crystal  symmetry  case  observed  method  result
N₄Si₂SrZn  I4̄  cell parameters taken from CaZnSi₂N₄  -  GW (G0W0@HSE06)  calculated lowest direct band-gap energy E_dir 4.209 eV
BaTiO3  Amm2  +1.5% shear strain between [010] and [001]  BaTiO3 (P4mm): band gap 3.3 eV (n-type)  RS-DDH  calculated bandgap 3.94 eV
C₂GeSi  P4̄m2  at 8 gigapascals  -  PET-OMAD-S (machine-learned potential)  V/N 10.7 Å³/atom
half-Heusler ScPtSb  F-43m  -  -  WC  V/N 21.2 Å³/atom
AsCuGa₂S₂  I4̄m2  uniaxially strained by -1% along [100]  -  PBEsol  wavenumber of the lowest-lying optical phonon at the Brillouin zone centre (negative if imaginary) 68.55 cm-1
cubic spinel Ge₂N₄Si  -  -  -  r2SCAN  V/N 9.3 Å³/atom
Ag₈F₆S  R3̄  (101̄0) in-plane biaxial strain of +0.5%  -  r2SCAN  calculated lowest direct band-gap energy E_dir 0.513 eV
MgSSeSr  R3m  -  -  HSE06  V/N 23.7 Å³/atom